S2Se2SnTi, atomically thin sheet; PET-MAD-S 1.6 (machine-learned potential); heat of formation -0.89 eV per atom
ordered In0.6Al0.4As (space group Cm, monoclinic); PBE; a 14.04 angstrom; unit-cell edge length b 4.242 angstrom; unit-cell parameter c 10.39 angstrom